Relaxed structures from a DFT study of Mg on Si's site at the Si core of the 30° Shockley partial in SiC (F-43m)

They can include metastable forms and reference structures, such as a clean host or a free molecule. Learned potentials proposed many of the starting structures, and made any amorphous part.

The defect in the dipole's cell (C288MgSi287, charge -1, net moment 1 μB), relaxed in r2SCAN:
576
Lattice="16.4965 -15.1155 0.7512 15.6266 15.1155 -0.6638 0 0 12.3218" pbc="T T T"
C 9.607 7.227 -0.269
Si 20.342 5.345 -0.161
C 20.32 7.226 -0.171
Si 11.403 7.853 -0.187
Si 22.091 7.86 -0.228
C 11.422 9.744 -0.169
Si 13.272 2.825 -0.087
Si 18.619 2.828 -0.068
C 13.222 4.71 -0.139
C 18.571 4.714 -0.118
Si 15.003 5.337 -0.118
C 14.985 7.223 -0.131
Si 16.766 7.85 -0.127
C 16.77 9.737 -0.106
Si 13.215 10.373 -0.11
Si 18.547 10.361 -0.125
C 18.569 12.247 -0.075
Si 11.666 0.3 0.044
Si 16.935 0.31 0.041
C 16.852 2.197 -0.047
C 13.266 12.264 -0.044
Si 15.066 12.899 -0.023
C 9.973 -0.362 0.116
C 15.171 -0.319 0.056
Si 9.986 -2.252 0.229
Si 20.634 -2.191 0.199
C 22.519 -5.338 0.325
C 24.331 -2.758 0.348
Si 8.251 -4.815 0.364
Si 24.316 -4.674 0.395
C 8.271 -2.994 0.358
C 6.46 -5.39 0.451
Si 4.705 -2.234 0.545
Si 26.203 -2.173 0.635
C 4.737 -0.337 0.655
Si 3.05 0.318 0.74
C 31.695 -0.322 0.837
C 26.553 -0.386 0.874
Si 29.938 0.314 0.881
C 3.238 2.21 0.909
Si 5.058 2.82 0.972
Si 26.518 2.909 1.126
C 5.098 4.712 1.058
Mg 24.756 0.454 1.215
C 26.568 4.79 1.159
Si 6.903 5.318 1.191
Si 8.705 7.872 1.245
C 7.368 -0.502 1.259
C 8.785 2.145 1.318
C 24.774 2.478 1.263
C 10.524 4.701 1.332
Si 22.998 5.386 1.291
C 22.981 7.259 1.296
Si 10.565 2.809 1.387
Si 21.275 2.842 1.417
C 15.902 4.71 1.431
C 21.234 4.73 1.371
Si 12.313 5.334 1.384
Si 17.678 5.338 1.421
C 12.303 7.223 1.367
C 17.656 7.223 1.408
Si 19.432 7.849 1.38
Si 14.091 7.852 1.406
C 14.104 9.741 1.429
C 19.429 9.731 1.397
Si 15.89 10.369 1.445
C 14.179 2.195 1.478
C 19.513 2.204 1.478
Si 15.951 2.824 1.48
C 15.934 12.259 1.504
Si 17.719 12.894 1.493
C 22.962 -0.385 1.566
C 12.522 -0.325 1.622
C 17.839 -0.319 1.595
Si 9 0.269 1.571
Si 14.278 0.309 1.588
Si 19.599 0.316 1.574
C 14.409 -12.903 1.681
Si 16.186 -12.274 1.664
C 16.232 -10.383 1.726
Si 18.016 -9.757 1.74
Si 16.218 -4.718 1.74
C 16.169 -2.834 1.692
Si 12.607 -2.21 1.707
Si 17.94 -2.204 1.691
Si 12.697 -9.726 1.772
C 18.028 -7.869 1.765
C 12.697 -7.845 1.793
Si 14.466 -7.227 1.763
Si 19.814 -7.245 1.802
C 19.799 -5.361 1.785
C 14.445 -5.343 1.752
Si 10.885 -4.734 1.815
Si 21.586 -4.727 1.837
C 10.852 -2.852 1.78
C 21.537 -2.86 1.779
Si 7.357 -2.304 1.839
Si 23.312 -2.16 1.798
C 23.413 -7.89 1.923
Si 9.134 -7.247 1.894
C 9.122 -5.377 1.907
C 25.215 -5.337 1.971
Si 5.574 -4.764 2.007
C 5.588 -2.892 2.034
Si 27.021 -4.733 2.115
Si 5.798 0.274 2.112
C 27.064 -2.856 2.195
Si 28.876 -2.211 2.257
C 2.194 -0.326 2.273
Si 0.446 0.314 2.321
C 29.048 -0.319 2.417
Si 27.297 0.318 2.429
C 5.989 2.153 2.503
C 27.386 2.225 2.628
Si 25.657 5.381 2.72
Si 7.816 2.744 2.781
Si 23.9 2.925 2.798
C 7.812 4.662 2.768
C 23.871 4.801 2.827
Si 9.606 5.32 2.844
C 9.607 7.226 2.812
C 13.219 4.706 2.942
Si 20.344 5.347 2.918
C 14.986 7.223 2.949
C 20.322 7.23 2.909
Si 11.403 7.853 2.895
Si 22.093 7.867 2.852
C 11.42 9.744 2.915
C 11.482 2.183 2.97
C 16.853 2.197 3.033
C 22.158 2.222 2.956
Si 13.266 2.818 2.996
Si 18.619 2.829 3.01
C 18.572 4.715 2.962
Si 15.002 5.335 2.963
Si 16.768 7.851 2.953
C 16.777 9.739 2.974
Si 13.214 10.372 2.971
Si 18.557 10.366 2.955
C 13.26 12.262 3.039
C 18.601 12.258 3.003
C 15.187 -0.321 3.134
Si 11.583 0.302 3.136
Si 16.942 0.31 3.12
Si 22.223 0.322 3.058
Si 15.056 12.898 3.059
C 17.063 -12.905 3.195
Si 13.528 -12.267 3.239
Si 18.856 -12.276 3.209
C 13.507 -2.84 3.247
Si 15.269 -2.206 3.22
C 9.789 -0.343 3.216
C 20.466 -0.312 3.155
C 13.571 -10.374 3.296
C 18.905 -10.386 3.281
Si 15.346 -9.75 3.276
Si 20.7 -9.765 3.339
C 15.353 -7.861 3.3
Si 11.8 -7.236 3.345
Si 17.133 -7.236 3.301
C 11.783 -5.356 3.34
C 17.115 -5.349 3.29
Si 13.549 -4.723 3.293
Si 18.897 -4.722 3.307
C 18.845 -2.837 3.257
Si 9.942 -2.22 3.313
Si 20.623 -2.198 3.273
C 10.03 -7.864 3.407
C 20.718 -7.87 3.357
Si 22.513 -7.243 3.435
C 22.515 -5.341 3.406
C 24.312 -2.765 3.424
C 6.453 -5.372 3.533
Si 8.216 -4.736 3.451
Si 24.309 -4.682 3.473
C 8.178 -2.817 3.45
Si 4.767 -2.243 3.62
Si 26.151 -2.191 3.707
C 4.95 -0.349 3.712
Si 3.149 0.303 3.802
C 31.662 -0.323 3.925
C 26.348 -0.302 3.963
Si 29.911 0.319 3.971
C 3.263 2.197 3.983
Si 5.073 2.809 4.046
Si 24.7 0.534 4.077
C 5.104 4.707 4.131
Si 26.536 2.894 4.201
C 26.547 4.766 4.241
Si 6.905 5.317 4.268
Si 8.707 7.873 4.325
C 8.751 2.126 4.418
C 24.772 2.345 4.353
C 10.517 4.691 4.414
Si 22.991 5.391 4.372
C 12.302 7.219 4.447
C 22.978 7.261 4.377
Si 10.552 2.796 4.474
Si 21.267 2.843 4.49
C 15.903 4.709 4.511
C 21.23 4.73 4.453
Si 12.31 5.328 4.465
Si 17.678 5.337 4.501
C 17.656 7.221 4.489
Si 14.091 7.849 4.485
Si 19.431 7.847 4.461
C 14.106 9.739 4.507
C 19.427 9.728 4.481
Si 15.892 10.368 4.522
C 14.181 2.194 4.556
C 19.507 2.204 4.559
Si 15.953 2.824 4.559
C 15.937 12.258 4.577
Si 17.723 12.895 4.563
Si 16.18 -12.271 4.745
C 12.53 -0.328 4.67
C 17.824 -0.32 4.683
C 23.16 -0.294 4.658
Si 14.281 0.308 4.65
Si 19.577 0.316 4.66
C 14.398 -12.9 4.764
C 16.229 -10.38 4.808
Si 18.014 -9.752 4.821
C 18.029 -7.863 4.846
Si 14.462 -7.233 4.845
C 14.442 -5.348 4.836
Si 16.215 -4.721 4.822
C 10.853 -2.858 4.835
C 16.165 -2.836 4.776
Si 12.607 -2.213 4.775
Si 17.934 -2.205 4.774
Si 8.929 0.261 4.823
Si 12.689 -9.738 4.852
C 12.689 -7.856 4.876
Si 19.818 -7.237 4.883
C 19.808 -5.346 4.866
Si 10.886 -4.739 4.881
Si 21.598 -4.709 4.915
C 21.562 -2.819 4.856
Si 23.35 -2.156 4.892
C 23.415 -7.89 5.002
Si 9.132 -7.252 4.954
C 9.123 -5.382 4.953
C 25.215 -5.334 5.05
Si 5.571 -4.769 5.099
C 5.576 -2.901 5.147
Si 7.336 -2.297 5.1
Si 27.019 -4.722 5.192
C 27.05 -2.824 5.266
Si 28.869 -2.209 5.336
C 2.207 -0.324 5.316
Si 0.453 0.315 5.373
Si 5.723 0.291 5.364
C 28.986 -0.313 5.491
Si 27.224 0.344 5.562
C 5.958 2.178 5.602
C 7.342 -0.49 5.679
C 27.373 2.231 5.717
Si 25.653 5.383 5.804
Si 7.798 2.76 5.872
Si 23.886 2.912 5.904
C 7.808 4.671 5.851
C 23.874 4.782 5.894
Si 9.605 5.322 5.925
C 9.607 7.228 5.892
Si 22.089 7.86 5.932
C 11.499 2.185 6.048
C 22.153 2.224 6.032
C 13.223 4.708 6.022
C 18.57 4.714 6.044
Si 15.004 5.336 6.043
Si 20.34 5.345 5.999
C 14.986 7.222 6.029
C 20.319 7.226 5.991
Si 16.766 7.849 6.033
Si 11.404 7.855 5.971
C 11.422 9.75 5.988
Si 13.218 10.372 6.047
Si 18.548 10.361 6.035
Si 22.236 0.339 6.146
C 16.85 2.196 6.116
Si 13.272 2.824 6.074
Si 18.617 2.829 6.092
C 16.771 9.735 6.054
C 18.57 12.246 6.085
C 13.267 12.263 6.11
Si 15.066 12.898 6.133
C 15.169 -0.321 6.219
C 20.486 -0.308 6.208
Si 11.666 0.3 6.205
Si 16.931 0.31 6.204
C 17.066 -12.904 6.267
Si 13.525 -12.267 6.323
Si 18.861 -12.276 6.282
C 13.496 -2.837 6.329
C 18.85 -2.833 6.336
Si 15.261 -2.206 6.302
C 9.973 -0.363 6.277
C 13.565 -10.376 6.378
C 18.907 -10.385 6.356
Si 15.343 -9.751 6.357
Si 20.703 -9.767 6.415
C 15.353 -7.862 6.38
C 20.72 -7.87 6.436
Si 11.794 -7.234 6.427
Si 17.133 -7.235 6.382
C 11.773 -5.352 6.421
C 17.118 -5.348 6.37
Si 13.543 -4.722 6.375
Si 18.899 -4.719 6.388
Si 9.986 -2.253 6.389
Si 20.627 -2.191 6.353
C 10.02 -7.855 6.487
Si 22.515 -7.242 6.514
C 22.517 -5.336 6.485
Si 8.25 -4.816 6.525
C 8.271 -2.995 6.52
C 24.316 -2.766 6.508
C 6.46 -5.39 6.613
Si 24.313 -4.683 6.556
Si 4.706 -2.234 6.705
Si 26.145 -2.173 6.805
C 4.739 -0.337 6.814
Si 3.053 0.319 6.897
C 31.681 -0.321 6.989
Si 29.921 0.318 7.034
C 26.295 -0.282 7.088
C 3.24 2.211 7.069
Si 5.059 2.821 7.133
C 5.099 4.714 7.219
Si 26.52 2.893 7.289
C 26.542 4.766 7.324
C 7.369 -0.502 7.419
C 24.748 2.348 7.424
Si 6.904 5.32 7.352
Si 8.708 7.873 7.406
C 8.785 2.145 7.479
Si 10.565 2.809 7.548
C 10.525 4.701 7.492
C 21.232 4.729 7.533
Si 12.314 5.333 7.544
Si 22.992 5.388 7.45
C 12.304 7.223 7.525
C 22.98 7.258 7.456
Si 19.431 7.85 7.541
C 14.178 2.194 7.639
C 19.513 2.205 7.64
Si 15.951 2.825 7.642
Si 21.27 2.845 7.578
C 15.901 4.71 7.592
Si 17.677 5.339 7.582
C 17.656 7.223 7.57
Si 14.092 7.851 7.565
C 14.106 9.741 7.587
C 19.428 9.731 7.558
Si 15.892 10.369 7.603
C 23.082 -0.309 7.687
Si 9 0.269 7.732
Si 14.276 0.309 7.75
Si 19.596 0.319 7.734
C 15.936 12.259 7.66
Si 17.722 12.894 7.65
C 14.402 -12.902 7.839
Si 16.185 -12.273 7.823
C 12.521 -0.326 7.783
C 17.839 -0.319 7.758
Si 24.724 0.529 7.76
C 16.23 -10.382 7.886
Si 18.016 -9.755 7.901
Si 12.687 -9.738 7.934
C 18.03 -7.864 7.926
Si 14.462 -7.232 7.924
C 14.443 -5.348 7.914
C 19.808 -5.348 7.946
Si 16.217 -4.72 7.902
C 10.852 -2.853 7.941
C 16.169 -2.835 7.854
C 21.553 -2.824 7.937
Si 12.606 -2.211 7.869
Si 17.94 -2.203 7.854
C 12.688 -7.856 7.954
Si 19.818 -7.238 7.963
Si 10.884 -4.736 7.975
Si 21.596 -4.712 7.997
Si 7.357 -2.303 8
Si 23.333 -2.16 7.964
C 23.415 -7.887 8.084
Si 9.133 -7.25 8.054
C 9.122 -5.38 8.068
C 25.219 -5.332 8.131
Si 5.573 -4.762 8.167
C 5.588 -2.89 8.195
Si 27.026 -4.726 8.269
C 27.068 -2.834 8.337
Si 5.799 0.274 8.272
Si 28.886 -2.215 8.412
C 2.198 -0.326 8.427
Si 0.452 0.316 8.47
C 29.039 -0.321 8.554
Si 27.303 0.325 8.641
C 5.99 2.154 8.664
C 27.382 2.226 8.793
Si 7.816 2.745 8.942
C 7.813 4.663 8.929
Si 25.659 5.384 8.891
Si 23.892 2.949 9
C 23.874 4.803 8.977
Si 9.606 5.321 9.005
C 9.608 7.226 8.972
Si 22.091 7.872 9.011
C 11.482 2.183 9.131
C 22.164 2.226 9.119
C 13.218 4.706 9.103
C 18.571 4.716 9.122
Si 15.002 5.336 9.124
Si 20.341 5.348 9.08
C 14.986 7.224 9.11
C 20.321 7.231 9.07
Si 11.404 7.852 9.051
Si 16.768 7.852 9.114
C 11.423 9.743 9.067
C 16.776 9.741 9.135
Si 13.217 10.371 9.129
Si 18.557 10.367 9.116
Si 22.231 0.335 9.242
C 16.854 2.198 9.194
Si 13.265 2.819 9.157
Si 18.619 2.831 9.173
C 13.268 12.261 9.192
C 18.6 12.259 9.164
Si 15.062 12.898 9.214
C 15.186 -0.321 9.295
C 20.488 -0.309 9.302
Si 11.583 0.302 9.297
Si 16.941 0.311 9.281
C 17.065 -12.903 9.351
Si 13.531 -12.265 9.402
Si 18.858 -12.274 9.367
C 18.907 -10.383 9.441
Si 15.345 -9.749 9.437
C 13.508 -2.84 9.408
C 18.852 -2.832 9.419
Si 15.269 -2.206 9.382
Si 20.631 -2.194 9.442
C 9.789 -0.343 9.377
C 13.567 -10.374 9.457
Si 20.702 -9.762 9.499
C 15.353 -7.86 9.46
C 20.721 -7.865 9.517
Si 11.799 -7.236 9.508
Si 17.134 -7.234 9.463
C 11.783 -5.357 9.5
C 17.118 -5.346 9.451
Si 13.549 -4.723 9.455
Si 18.901 -4.718 9.47
Si 9.942 -2.219 9.474
C 10.03 -7.865 9.568
Si 22.516 -7.237 9.596
C 22.521 -5.33 9.566
Si 8.215 -4.735 9.611
Si 24.319 -4.675 9.635
C 8.177 -2.817 9.611
C 24.332 -2.749 9.583
C 6.452 -5.369 9.692
Si 4.767 -2.242 9.781
Si 26.189 -2.187 9.886
C 4.949 -0.349 9.872
Si 3.148 0.303 9.961
C 31.681 -0.323 10.068
Si 29.939 0.321 10.117
Si 24.793 0.529 10.133
C 3.263 2.198 10.143
C 26.446 -0.321 10.181
Si 5.073 2.81 10.206
C 5.104 4.708 10.291
Si 26.545 2.9 10.382
C 26.552 4.773 10.406
Si 6.906 5.318 10.428
C 24.787 2.348 10.514
Si 22.989 5.401 10.533
C 22.977 7.268 10.531
Si 8.707 7.874 10.485
C 8.751 2.126 10.579
Si 10.551 2.796 10.635
C 10.517 4.692 10.575
C 21.231 4.732 10.611
Si 12.31 5.329 10.626
C 12.301 7.22 10.607
Si 19.431 7.848 10.622
Si 14.09 7.851 10.646
C 19.426 9.729 10.642
C 14.181 2.195 10.716
C 19.511 2.206 10.718
Si 15.953 2.825 10.721
Si 21.272 2.845 10.666
C 15.902 4.71 10.672
Si 17.678 5.338 10.663
C 17.655 7.223 10.65
C 14.104 9.741 10.669
Si 15.891 10.37 10.684
C 15.935 12.26 10.738
Si 17.722 12.896 10.725
C 12.53 -0.327 10.831
C 17.83 -0.318 10.837
C 23.214 -0.269 10.805
Si 14.281 0.309 10.811
Si 19.584 0.32 10.82
C 14.407 -12.897 10.917
Si 16.185 -12.268 10.903
C 16.168 -2.834 10.936
Si 12.607 -2.212 10.936
Si 17.938 -2.203 10.936
C 16.233 -10.378 10.966
Si 18.017 -9.75 10.981
Si 12.693 -9.734 11.018
C 12.691 -7.852 11.038
C 18.032 -7.86 11.006
Si 14.464 -7.23 11.007
Si 19.821 -7.234 11.044
C 14.443 -5.346 10.996
C 19.814 -5.342 11.027
Si 10.886 -4.737 11.042
Si 16.217 -4.719 10.984
C 10.853 -2.856 10.996
C 21.575 -2.808 11.018
Si 8.928 0.262 10.984
Si 9.133 -7.248 11.116
C 9.123 -5.38 11.113
Si 21.605 -4.702 11.08
Si 23.372 -2.142 11.059
C 23.416 -7.889 11.161
C 25.219 -5.333 11.211
Si 5.571 -4.768 11.26
C 5.575 -2.9 11.308
Si 7.335 -2.296 11.261
Si 27.028 -4.734 11.35
C 27.076 -2.857 11.419
Si 28.888 -2.206 11.495
C 2.208 -0.324 11.476
Si 0.455 0.315 11.533
Si 5.721 0.291 11.526
C 29.076 -0.315 11.628
Si 27.325 0.318 11.729
C 7.34 -0.489 11.84
C 5.956 2.178 11.763
C 27.398 2.229 11.878
Si 7.797 2.76 12.033
C 7.807 4.671 12.011
C 23.872 4.806 12.039
Si 25.657 5.392 11.971
Si 23.906 2.93 12.085
Si 9.604 5.322 12.086
C 11.499 2.185 12.209
C 22.162 2.227 12.197
Si 22.249 0.332 12.333
C 17.067 -12.904 12.427
Si 18.861 -12.276 12.443
C 20.484 -0.305 12.357
Si 13.533 -12.265 12.485
C 13.575 -10.372 12.538
C 18.908 -10.385 12.516
Si 15.348 -9.748 12.518
C 15.356 -7.859 12.541
Si 17.135 -7.234 12.543
C 17.119 -5.347 12.531
Si 13.545 -4.719 12.536
C 13.498 -2.834 12.489
C 18.853 -2.833 12.496
Si 15.263 -2.204 12.462
Si 20.703 -9.768 12.575
C 20.721 -7.871 12.596
C 10.023 -7.845 12.647
Si 11.797 -7.229 12.589
C 11.775 -5.347 12.581
Si 18.9 -4.719 12.55
Si 22.515 -7.242 12.675
